r2SCAN predicts that an O vacancy in amorphous InGaZnO4 (cooled at 3 K/ps) (168-atom sample no. 3, Fermi level at the conduction band minimum, against ½O2) (remark: a learned potential made the glass; not checked against measurements) has a formation energy at the most stable site (charge +2) of 2.05 eV and a formation energy at the most stable site (charge 0) of 2.62 eV.
optB88-vdW//r2SCAN+rVV10 predicts that the reaction N-H* + MoCl5 → N-MoCl4* + HCl on α-cristobalite SiO2(101) with 4.9 NH2 per nm² (1.63 nm² cell) (remark: r2SCAN+rVV10 missed its lab check on barriers; the slab has a lower form; the surface is metastable, as it has a lower form) has an activation barrier (from the adsorbed state) of 0.55 eV and a transition-state energy (relative to the separated reactants) of -1.09 eV.